compound  space group  case  theory  result  expt.
tetragonal W2B (ditungsten boride)  I4/mcm, tetragonal  -  PBEsol  lattice parameter a 5.542 Å; unit cell dimension c 4.751 Å  a = 5.56, c = 4.74 Å (CuAl2 type (C16))
cubic TlCa2Li  Fm-3m, cubic  Mg dopant on a Tl site, 1 in 8  PBEsol  lattice parameter a 7.646 Å; average nearest-neighbor distance at the 8-coordinate dopant site 3.398 Å; relative change in mean atomic volume 1.384 %  -
orthorhombic AgIrSi2  Pmn21, orthorhombic  -  PBEsol  lattice parameter a 3.568 Å; b-axis lattice constant 5.584 Å; unit cell dimension c 6.068 Å; ρ 9.786 g/cm3; mean nearest-neighbor separation 2.408 Å; smallest interatomic separation 2.403 Å  -
triclinic ordered InP0.75As0.25  P1, triclinic  Pb dopant on an In site (site 1 of 4), 1 in 16  PBEsol  lattice parameter a 4.208 Å; b-axis lattice constant 7.303 Å; unit cell dimension c 7.303 Å; average nearest-neighbor distance at the 4-coordinate dopant site 2.718 Å; relative change in mean atomic volume 1.602 %  -
magnetite (iron(II,III) oxide)  -  Zn dopant on a Fe site (4-fold site), 1 in 12  PBEsol  lattice parameter a 8.305 Å; average nearest-neighbor distance at the 4-coordinate dopant site 1.941 Å; relative change in mean atomic volume 1.377 %  -
hexagonal BAs (boron arsenide)  P63/mmc, hexagonal  Si dopant on an As site, 1 in 24  rev-vdW-DF2  lattice parameter a 3.390 Å; unit cell dimension c 7.212 Å; average nearest-neighbor distance at the 3-coordinate dopant site 1.943 Å; relative change in mean atomic volume -1.216 %  -
rhombohedral Zn5SSe2Te2  R3m, rhombohedral  -  PBEsol  lattice parameter a 4.074 Å; unit cell dimension c 49.81 Å; ρ 5.372 g/cm3; mean nearest-neighbor separation 2.454 Å; smallest interatomic separation 2.325 Å  -
Cd2Zn2S3Se  Pm  -  PBE  lattice parameter a 6.729 Å; b-axis lattice constant 4.050 Å; unit cell dimension c 7.017 Å; β angle of the conventional unit cell 90.03 °  -
trigonal Al3ScO6  P-3m1, trigonal  Sn dopant on an Al site (6-fold site), 8.33% Sn  PBEsol  lattice parameter a 3.159 Å; unit cell dimension c 11.58 Å; average nearest-neighbor distance at the 6-coordinate dopant site 2.238 Å; relative change in mean atomic volume 2.852 %  -
TiSi  -  (010) film, about 7 Å thick  PBE  lattice parameter a 5.008 Å; b-axis lattice constant 6.532 Å; mean nearest-neighbor separation 2.456 Å; vertical height h between the lowest and highest atoms 5.681 Å  -
rhombohedral SnSb2Te4  R-3m, rhombohedral  -  rVV10  lattice parameter a 4.425 Å; unit cell dimension c 41.76 Å; ρ 6.140 g/cm3; mean nearest-neighbor separation 3.113 Å; mean interlayer spacing ⟨d⟩ 13.92 Å  a = 4.296, c = 41.546 Å (trigonal, XRD), density 6.493 g/cm³ (trigonal, calculated from lattice parameters)
ScRuP  P-62m  S substituting for P (next to 6 Ru and 3 Sc), 16.7% S  PBEsol  lattice parameter a 6.446 Å; unit cell dimension c 3.643 Å; average nearest-neighbor distance at the 9-coordinate dopant site 2.485 Å; relative change in mean atomic volume -0.151 %  -